Calculated properties

We ran DFT (r2SCAN) on an ordered substitutional alloy with As occupying 1/8 of the N sites in aluminium nitride (AlN) [P63mc] (wurtzite structure, neutral Al8N7As cell of symmetry P3m1, in tension along [0001], other stresses relaxed) and found that its transverse strain (along [2-1-10], at 1% tensile strain) is -0.2 %, its transverse strain (along [2-1-10], at 2.5% tensile strain) is -0.4 %, its transverse strain (along [2-1-10], at 5% tensile strain) is -0.8 %, its transverse strain (along [2-1-10], at 7.5% tensile strain) is -1.1 %, its transverse strain (along [2-1-10], at 8.8% tensile strain) is -1.3 % and its transverse strain (along [2-1-10], at 10% tensile strain) is -1.4 %.
When the Si adatom on Ru/Si-terminated CsCl-type RuSi(211) (ideal cut) is calculated with DFT (r2SCAN) (remark: not checked against measurements; this ideal face wouldn't be stable in equilibrium), the Vineyard attempt frequency (across [01-1]) is 10 THz and the magnitude of the saddle's imaginary frequency (across [01-1]) is 3.4 THz.
When the aqueous conversion of [Ga(C2H3O2)(OH)(H2O)4]⁺ (octahedral, singlet, ligand bound by 1 carboxyl O) to [Ga(C2H3O2)(OH)(H2O)3]⁺ (octahedral, singlet, ligand bound by 2 carboxyl O) (balanced by liquid water; ligand, in any protonation state: acetate) is calculated with ωB97M-V/SMD//B3LYP-D4 with 12 explicit outer waters and a learned potential's vibrations (remark: not checked against measurements; unsure by about 10 kJ/mol), the standard Gibbs energy change at 25 °C is 31.0 kJ/mol.
We ran RPBE//rev-vdW-DF2 on the reaction CH3CH2CH2CH3* → CH3CH2CH2CH2* + H* on Ru(0001) and found that its energy of the transition state relative to the gas-phase reactant is 1.31 eV.
When the gas-phase dissociation CrS2 → CrS + S is calculated with CCSD(T)//ωB97X-D3(BJ) (remark: not checked against measurements; some of this molecule's thresholds have a large triples correction), the bond dissociation energy at 0 K is 3.37 eV.
We ran transition-state theory on optB88-vdW//r2SCAN+rVV10 on SiH3(NSi2H6) adsorbed on H-passivated Si(100)-2×1 with each dimer atom bonded to one H (1.18 nm² cell) (remark: not checked against measurements) and found that its log10 of the rate constant of molecular desorption in s⁻¹ (150 °C) is 11.3 and its log10 of the rate constant of molecular desorption in s⁻¹ (250 °C) is 12.4.
We ran r2SCAN-D4/SMD//B3LYP-D4 with 12 explicit outer waters on the aqueous equilibrium [Ag(NH3)2]⁺ + NH3 ⇌ [Ag(NH3)3]⁺ (remark: the same calculation in ωB97M-V/SMD missed its lab check; the method's mean absolute error on like measurements is 1.9 log units) and found that its log10 of the binding constant at 25 °C is 0.2.
We ran optB88-vdW//rev-vdW-DF2 on the reaction Cu(acac)2* → Cu(acac)* + acac* on Al-terminated θ-CuAl2(001) precovered with 1.1 acac per nm² (1.83 nm² cell, acac: acetylacetonate) (remark: the same calculation in rev-vdW-DF2 missed its lab check on clean surfaces' barriers; the barrier may be far too high, as the path may not begin at the reactant's lowest pose; the surface itself rearranges; the clean surface's value is doubtful; it binds differently on the clean surface) and found that its energy of the transition state less that on the clean surface, both relative to the gas is 0.55 eV.
When Fe on Al's site in ScAl7N8 [Cm] (an ordered alloy, on the 2a site with 4 N neighbours at a mean 1.91 Å) is calculated with hybrid DFT (HSE06) (remark: this method missed its lab check on levels), the emission width at 300 K (hole capture at charge -1) is 0.58 eV.
We ran DFT (PBEsol) on TiO2 in the rutile structure with Mg on 1 of the Ti sites and F on 2 of the O sites in 16 formula units (lowest arrangement found, stress-free, space group Cm, the ideal rutile cell's axes a ≤ b, single domain at 0 K and fixed strain) (remark: the same calculation in r2SCAN+rVV10 missed its lab check; a very soft mode makes the permittivity uncertain along one axis; functionals disagree over twofold along one direction; functionals disagree on whether it's polar; the soft mode is very sensitive to the pseudopotentials; the cell is polar, so this may be a frozen ferroelectric's response; undoped rutile TiO2 comes out much too soft) and found that its lowest principal static permittivity is 304, its middle principal static permittivity is 381 and its highest principal static permittivity is 600.
We ran one-shot HSE06 on r2SCAN+rVV10 orbitals and geometries on a free-standing (100) slab of nonpolar orthorhombic (Pbcn) Hf0.5Zr0.5O2 with 6 cation layers (indexed on a 4.9 × 5.7 × 5.2 Å cell, Hf and Zr in alternate planes, at +3% biaxial strain, bare) (remark: this method missed its lab check; the k-mesh can miss a band edge) and found that its ionisation energy (from the bulk band edge, mean of both faces) is 8.69 eV.
We ran ωB97X-D3(BJ) on gaseous GeH2(GeH3)⁻ (singlet, anion of: (germyl)dihydridogermanium) and found that its Ge-H distance (center to ligand) is 1.601 Å, its Ge-Ge distance is 2.462 Å, its Ge-Ge-H angle (at the central atom) is 92 degrees and its H-Ge-H angle (at the central atom) is 94 degrees.
We ran r2SCAN ΔSCF on HSE06 geometries on a Si atom (bonded to 2 O at 1.61 to 1.66 Å, 1 N at 1.75 Å and 1 Si at 2.45 Å; 1.4 Å from the defect's centre; 1.3 Å into the amorphous SiO2 from the interface at the Si face (0001) of 4H-SiC) at an O vacancy (charge 0; 0.9 Å into the amorphous SiO2 from the interface at the Si face (0001) of 4H-SiC) in a stack of nitrided SiO2 film on the polar 4H-SiC surfaces (remark: atoms' shifts narrowly missed their lab check; one small model of the interface; the frozen core made Si's shifts 12% too large in test molecules; includes this model's interface dipole) and found that its core-level Si 2p binding-energy shift (relative to the mean line inside the 4H-SiC without the defect) is 1.11 eV.
We ran DFT (r2SCAN) on an O atom (bonded to 3 In and 1 Zn; 3.21 Å from the defect) at interstitial H (charge -1; as a hydroxyl; nearest metals In at 2.4 Å, In at 2.5 Å, In at 2.8 Å, In at 2.9 Å and In at 2.9 Å) in In-Ga-Zn oxide (amorphous, 4:1:1 metal atomic ratio) (remark: not checked against measurements; a learned potential made the glass; it may ionize in a larger cell; metals trap two of the electrons, and in HSE06 such forms are almost never as stable as charge +1; includes a lasting rearrangement of the glass; without the cell's charged background, about 0.2 eV higher per unit of positive charge; with the core hole its sign may differ) and found that its initial-state O 1s binding-energy shift (relative to its element's mean in the defect-free film) is -0.07 eV and its initial-state O 1s binding-energy shift (relative to the same atom without the defect) is -0.16 eV.
We ran RPBE//rev-vdW-DF2 on an adlayer of atomic Cl on Co/Si-terminated CoSi(100) (1.17 nm² cell) (remark: not checked against measurements; the surface itself rearranges) and found that its mean formation energy per adsorbate (8.5 per nm², against Cl2(g)) is -1.24 eV, its mean formation energy per adsorbate (10.2 per nm², against Cl2(g)) is -1.01 eV, its mean formation energy per adsorbate (11.1 per nm², against Cl2(g)) is -0.87 eV and its mean formation energy per adsorbate (13.7 per nm², against Cl2(g)) is -0.52 eV.
We ran rev-vdW-DF2 on bromine atom adsorbed on the clean (100) facet of TiN (coverage 0.86 per nm²) (remark: the same calculation in r2SCAN+rVV10 missed its lab check) and found that its adsorption energy (negative if bound) is -3.49 eV and its adsorption energy (against half a free Br2 molecule) is -2.25 eV.
We ran rev-vdW-DF2 on Mo(NtBu)2(NMe2)2 adsorbed on bare Mo(110) (coverage 0.65 per nm², intact) (remark: at best metastable, as a reacted form is lower in r2SCAN+rVV10) and found that its shortest bond from adsorbate Mo to surface Mo is 2.66 Å.
When the silicon vacancy in quartz (silicon(IV) oxide) [P3221] (net spin 0 μB at charge -2 and 1 μB at charge -3) is calculated with HISS (remark: a lower electronic state was found; an unsure charge correction; one vibration describes it poorly; from an extrapolated curve; such values missed their lab check), the Huang Rhys factor (charge -3, from the geometry of charge -2) is 240.
We ran PBEsol + defect scattering theory on Si on Pd's site in Pd2Si [P-62m] (the 3g Pd site) (remark: not checked against measurements; the crystal distorts easily, so it may depend on the cell; may depend on the cell's size; may not be converged with the cell's size) and found that its residual resistivity in the dilute limit (averaged over directions) is 33.0 μΩ cm per at.%.
We ran DFT (r2SCAN) on InP (F-43m) at 6.25% Se occupancy of the P site (1.2×10²¹ Se atoms per cm³) (periodic array of neutral dopants, at the undoped r2SCAN+rVV10 lattice) (remark: not checked against measurements) and found that its change from spin-orbit coupling in the Fermi level's depth in the band (undoped host with as many electrons in rigid bands) is -0.002 eV.
When an H atom (neighbours Zn at 1.76 Å (which has 4 O), Zn at 1.83 Å (4 O); nearest O at 2.39 and 2.43 Å) with the most spin in its sphere at interstitial H (charge 0; as H on metal; nearest metals Zn at 1.8 Å, Zn at 1.8 Å, In at 2.9 Å, In at 3.0 Å and Zn at 3.2 Å) in amorphous In-Zn oxide (In:Zn = 1:1) is calculated with LAK on r2SCAN geometries (remark: a learned potential made the glass; the structure isn't a minimum in HSE06; this form is never the stable one in HSE06), the net s spin on the atom (in its PAW sphere) is 0.189 electrons.
We ran rev-vdW-DF2 on CH3CC adsorbed on Al/Ni-terminated NiAl(110) and found that its shortest bond from adsorbate C to surface Ni is 1.93 Å, its shortest bond from adsorbate C to surface Al is 1.98 Å, its longest C-C bond length within the adsorbate is 1.50 Å and its C-H bond length within the adsorbate is 1.10 Å.
We ran r2SCAN+rVV10 with HSE06 band edges on a gold dopant on an indium site in ZB indium monoarsenide (remark: a charge may not be stable; a further charge may be stable; this method missed its lab check) and found that its highest stable charge is 0.00 e and its lowest stable charge is -1 e.
When CO on CHC-precovered Rh(111) (4.0 CHC/nm²) (1.01 nm² cell) is calculated with r2SCAN+rVV10//rev-vdW-DF2 (remark: the same calculation in rev-vdW-DF2 missed its lab check on clean surfaces; the surface itself rearranges; the slab's lower magnetic state isn't used), the adsorption energy (negative if bound) is -2.45 eV and the change in adsorption energy from the clean surface (positive if weaker) is -0.15 eV.
When N-doped amorphous Ga-Zn-O (one N_O, Ga:Zn = 1:2) (at an O site originally bonded to Ga at 1.83 Å, Ga at 1.85 Å, Zn at 1.99 Å) is calculated with HISS (remark: a learned potential made the glass; not checked against measurements, and a related check on crystals missed; a single hole may be bound too weakly; one site in one model), the effective correlation energy U is 0.11 eV.
When the reaction [C4H9S]* + Ru(tmm)(CO)3 → [C4H9S]Ru(tmm)(CO)2* + CO (Ru(tmm)(CO)3 = tricarbonyl(trimethylenemethane)ruthenium) at a full inhibitor layer of diethyl sulfide (bound by Et2S → C4H9S* + ½ H2; 2.7 per nm²) on clean Cu(111) (1.48 nm² cell) is calculated with r2SCAN+rVV10 (remark: not checked against measurements), the reaction energy (from the separated reactants to the adsorbed products) is 0.74 eV.
When tetrakis(dimethylamido)hafnium adsorbed on a full inhibitor layer of acetic acid (bound by AcOH + NH2* → C2H3O2* + NH3; 4.3 per nm²), less one molecule per cell, on amorphous Si3N4 surface with 4.3 NH2 nm⁻² and 4.3 NH nm⁻² (1.16 nm² cell) is calculated with optB88-vdW//r2SCAN+rVV10 (remark: not checked against measurements; one patch of a glass that a learned potential made; the slab has a lower form), the molecular adsorption energy (negative if bound) is -1.29 eV.
When an O atom (bonded to 3 In and 1 Zn; to 2 In and 1 Zn without the defect; 3.56 Å from the defect) at interstitial H (charge -1; as a hydroxyl; nearest metals Zn at 2.3 Å, In at 2.4 Å, In at 2.7 Å, In at 2.8 Å and In at 3.0 Å) in In-Ga-Zn oxide (amorphous, 3:1:2 metal atomic ratio) is calculated with HSE06 on r2SCAN geometries (remark: such values missed their lab check; a learned potential made the glass; metals trap two of the electrons, and in HSE06 such forms are almost never as stable as charge +1; includes a lasting rearrangement of the glass; the sign means little, as η is near 1), the quadrupole coupling C_Q of ¹⁷O is 1.91 MHz.
We ran LAK on r2SCAN geometries on an O atom (bonded to 1 In and 2 Ga; 3.20 Å from the defect) at an O vacancy holding two H (charge 0; as two H on metals; the missing O was bonded to 1 In and 2 Ga; nearest metals Ga at 1.9 Å, Ga at 2.0 Å, In at 2.2 Å, In at 3.5 Å and Ga at 3.7 Å) in amorphous In-Ga oxide (In:Ga = 1:1) (remark: such values missed their lab check; a learned potential made the glass) and found that its quadrupole coupling C_Q of ¹⁷O is 4.59 MHz.
We ran r2SCAN on HSE06 geometries on the germanium vacancy in rutile germanium(IV) oxide (charge 0, spin 1, about Cs symmetry, nucleus: O with 2 Ge at 1.73 to 1.77 Å, 2.49 Å from the atom with the most spin) (remark: a lower, rearranged state exists; the state is in doubt; the ground state is unsure) and found that its quadrupole coupling eQVzz/h of ¹⁷O is -8.23 MHz and its net spin on the atom (in its Voronoi cell) is 0.028 electrons.
We ran LC-ωPBE-D3(BJ)/SMD//B3LYP-D4 with no outer waters on the aqueous conversion of [VOCl2(H2O)3]⁺ (distorted octahedral, singlet) to [VOCl2(H2O)2]⁺ (square pyramidal, singlet) (balanced by liquid water) (remark: not checked against measurements) and found that its standard Gibbs energy change at 25 °C is 13.7 kJ/mol.
We ran r2SCAN on r2SCAN+rVV10 geometries on an O atom (in C6H15O3Si; bonded to C and Si; accepting an H bond from O; one of 2 alike) of the adsorbed product of the step O-H* + Si(OEt)4 → O-Si(OEt)3* + EtOH on amorphous InGaZnO4 with 6.9 OH groups/nm² (coverage 0.86 per nm²) (remark: one small patch, and a learned potential made the glass; the surface is metastable, as it has a lower form; the product may have lower forms) and found that its Bader charge of O (ground state) is -1.38 e, its Bader charge of O (with the core hole, counting its charge) is -0.78 e, its adsorbate's gain of Bader electrons with the core hole (which overstates the charge transfer) is 0.12 and its range of the initial-state O 1s shifts over the like atoms (highest less lowest) is 0.11 eV.